Simulation summary

| Crystal | Space group | Method | ρ(300 K) [μΩ·cm] |
|---|---|---|---|
| IrCuGaAl | Cmme | r2SCAN | 23 |
| BaCu2P4 | I4/mmm | r2SCAN | 78 |
| Mo2W5 | R-3m | PBEsol | 6 |
| CaMg6Y | P-6m2 | PBEsol | 25 |
| Mg2HfZrRh4 | P4/mmm | r2SCAN | 12 |
| ZrTa3Nb4 | P4/mmm | PBEsol | 30 |
| Ti2Ag2InGa | P-6m2 | PBEsol | 43 |
| PtAl7 | P-1 | r2SCAN | 11 |